Q: What does r2SCAN+U give for F9 Ni1 Pb2 Rb3 in P-3m1?
A: The hole effective mass in the ab plane is 0.91 m_e and the c-axis hole effective mass is 0.83 m_e.